compound	symmetry	system	method	result
YSc2Ga3N6	Cm	-	HSE06	calculated smallest direct gap 2.260 eV
vanadium(IV) carbide	Cmcm	-	r²SCAN	density of states within about 0.2 eV of the Fermi level 0.469 states/eV per atom; mean Fermi velocity 4.939 10⁵ m/s
Al3Y3AgCuZn	P-6	-	r²SCAN	density of states within about 0.2 eV of the Fermi level 0.478 states/eV per atom
Si3GeC6	Cm	-2.4% uniaxial strain along [100]	r²SCAN	median energy of the optical transitions 7.494 eV; energy relative to the unstrained cell 10.58 meV/atom; uniaxial stress, positive in tension -14.41 GPa